Computed values

At the DFT-r2SCAN level, triclinic Al10Zn4TiZr in P-1 shows a mean Zr–neighbor distance (12 nearest neighbors) of 2.857 Å. According to DFT-r2SCAN, neutral V_Fr (6-fold site) in rhombohedral ZnFr4P2 in R-3m (28-atom cell, from the pure elements) has a formation enthalpy of 1.55 eV. According to r2SCAN+D4, the (010) surface of MgHg4Te5 in R3m (9.2 Å film) (remark: doubtful: it includes the strain energy of another functional's geometry) has an E_surf of 0.26 J/m^2. According to DFT-r2SCAN, orthorhombic Zn2Pd2Cu2Ca in Imm2 has a D(E) averaged from about 0.4 eV below to about 0.4 eV above EF of 0.273 states/eV per atom and an alloy formation enthalpy from the I4/mmm parent compounds CaCu4Zn2 and CaPd4Zn2 of -51.68 meV atom⁻¹. At the DFT-HSE06 level, the (0 1 0) facet of monoclinic In3AsS3 in Cm (10.1 Å film) shows a VBM depth below vacuum of 6.27 eV. At the DFT-r2SCAN level, a sheet of Pt3S2Te2Se2 shows a VBM depth below vacuum of 5.34 eV. At the SOGGA level, TiMn2Al in P4/mmm shows a D(E) averaged from about 0.4 eV below to about 0.4 eV above EF of 0.701 states/eV per atom, a spin polarisation in the vicinity of the Fermi level of -54.78 % and a maximum local spin moment of 1.710 μB. At the PET-OMAD-S (machine-learned potential) level, a sheet of tetragonal Ti3Se2 in I4/mmm (1 layer) (remark: doubtful: it includes the strain energy of another functional's geometry) shows an enthalpy of formation of -0.93 eV/atom. According to BEEF-vdW, Pd_Si (site 2 of 2) in orthorhombic FeSi2 in Cmce (1 in 16) (remark: doubtful: it includes the strain energy of another functional's geometry) has a substitutional energy of 2.02 eV. At the rev-vdW-DF2 level, monoclinic Nb4SeS11 in Pm shows a D(E) averaged from about 0.4 eV below to about 0.4 eV above EF of 0.238 states/eV per atom. At the BEEF-vdW level, Te_Se (4-fold site) in tetragonal InRh4Se8 in I-4m2 (1 in 16) shows a D(E) averaged from about 0.4 eV below to about 0.4 eV above EF of 0.490 states/eV per atom. At the MS-PBEl level, MgTa4Rh5 in P4/mmm shows a D(E) averaged from about 0.2 eV below to about 0.2 eV above EF of 0.780 states/eV per atom. At the DFT-HSE06 level, the (010) surface of Mn5FeCo6 in Cmmm (17.9 Å film) (remark: doubtful: it includes the strain energy of another functional's geometry) shows an E_surf of 1.26 J/m^2. At the DFT-HSE06 level, tetragonal Pt4Cr in I4/m shows a calculated energy gap of 0.00 eV. At the DFT-r2SCAN level, O_N (site 1 of 2) in hexagonal Zr3CN2 in P-6m2 (1 in 12) shows a substitutional energy of -2.00 eV. According to r2SCAN+SOC, neutral Au_Ag (next to 3 Ag, 6 Au and 3 In) in monoclinic In3Ag4Au5 in Cm (36-atom cell, from the pure elements) (remark: doubtful: it includes the strain energy of another functional's geometry) has a formation enthalpy of -0.03 eV. At the DFT-r2SCAN level, a neutral Ag vacancy in ZrAg3S4 in P-43m (32-atom cell) shows a D(E) averaged from about 0.4 eV below to about 0.4 eV above EF of 0.684 states/eV per atom. At the DFT-HSE06 level, neutral Pd_As in cubic CuPd2As in Fm-3m (32-atom cell) shows a D(E) averaged from about 0.4 eV below to about 0.4 eV above EF of 0.365 states/eV per atom. According to AM05, monoclinic Al6NiCuRh4 in C2/m has a calculated energy gap of 0.00 eV. At the DFT-r2SCAN level, tetragonal Ir4Fe4Cr in I4/mmm (remark: doubtful: two programs disagree under PBEsol) shows a net spin moment of 1.14 μ_B/atom. At the DFT-PBEsol level, the (0 1 0) facet of monoclinic Fe2YLaCGe2 in Cm (4.0 Å film) shows a work function Φ of 3.67 eV. According to DFT-HSE06, the (0 1 0) facet of orthorhombic PdPt5Ge2Si in Amm2 (5.7 Å film) has a work function Φ of 5.08 eV. According to DFT-r2SCAN, the (1 0 0) facet of orthorhombic NiHfGe in Pnma (9.7 Å film) has a work function Φ of 4.62 eV. At the DFT-r2SCAN level, orthorhombic La2AsTe in Pmmn shows an enthalpy of formation of -1.89 eV/atom. At the DFT-r2SCAN level, a sheet of TaMo4Se10 in P1 (2 layers) shows a work function Φ of 5.61 eV. At the DFT-PBEsol level, orthorhombic Mo2V in Cmcm shows a calculated energy gap of 0.00 eV. At the DSH level, neutral Ar_i in monoclinic MgH4O2Br2 in C2/m (27-atom cell) shows a calculated maximum gap around the Fermi energy of 7.799 eV and a calculated electronic gap between occupied and empty levels of 7.799 eV. According to r2SCAN+SOC, neutral Vac_V (6-fold site) in trigonal TaVC2 in P3 (36-atom cell) has a D(E) averaged from about 0.4 eV below to about 0.4 eV above EF of 0.357 states/eV per atom. At the r2SCAN+SOC level, W_Ta in tetragonal RhTaZr2 in P4/mmm (1 in 8) shows a substitutional energy of 0.13 eV. According to DFT-r2SCAN, a neutral V-on-Zr antisite (site 1 of 2) in Zr2Ti2VN5 in I4mm (50-atom cell) has a D(E) averaged from about 0.4 eV below to about 0.4 eV above EF of 0.444 states/eV per atom, a spin polarisation in the vicinity of the Fermi level of 15.41 %, a total spin magnetic moment of the cell of 10.78 μB and a maximum local spin moment of 1.700 μB. At the DFT-PBEsol level, neutral V_Pd (next to 6 Ni, 2 Pd and 4 Sn) in orthorhombic Sn2Ni3Pd3 in Pmmm (32-atom cell) shows a D(E) averaged from about 0.4 eV below to about 0.4 eV above EF of 0.730 states/eV per atom. At the DFT-HSE06 level, rhombohedral Zn7S4Se3 in R3 shows a calculated maximum gap around the Fermi energy of 2.926 eV and a calculated electronic gap between occupied and empty levels of 2.926 eV.